Computed values

crystal	symmetry	method	remark	result
CaV2O5	Pmmn	Boltzmann equation in the hybrid HSE06	without scattering by spins	ratio of the best direction's lattice thermal conductivity to the worst's at 300 K by the Boltzmann equation in HSE06 1.94; lattice thermal conductivity in its worst direction at 300 K by the Boltzmann equation in HSE06 3.59 W/(m K); mean lattice thermal conductivity at 300 K by the Boltzmann equation in HSE06 5.48 W/(m K); mean lattice thermal conductivity in HSE06 at 300 K in grains of 50 nm 4 W/(m K)
GeV2O6	P-1	Boltzmann equation in the hybrid HSE06	without scattering by spins	ratio of the best direction's lattice thermal conductivity to the worst's at 300 K by the Boltzmann equation in HSE06 2.43; lattice thermal conductivity in its worst direction at 300 K by the Boltzmann equation in HSE06 7.90 W/(m K); mean lattice thermal conductivity in HSE06 at 300 K 12.75 W/(m K)
YMoO3	Pnma	Boltzmann equation in the hybrid HSE06	without scattering by spins	ratio of the best direction's lattice thermal conductivity to the worst's at 300 K by the Boltzmann equation in HSE06 1.50; lattice thermal conductivity in its worst direction at 300 K by the Boltzmann equation in HSE06 2.08 W/(m K); mean lattice thermal conductivity in HSE06 at 300 K 2.46 W/(m K)
crednerite CuMnO₂	-	Boltzmann equation in the hybrid HSE06	without scattering by spins	ratio of the best direction's lattice thermal conductivity to the worst's at 300 K by the Boltzmann equation in HSE06 3.43; lattice thermal conductivity in its worst direction at 300 K by the Boltzmann equation in HSE06 9.65 W/(m K); mean lattice thermal conductivity at 300 K by the Boltzmann equation in HSE06 24.74 W/(m K)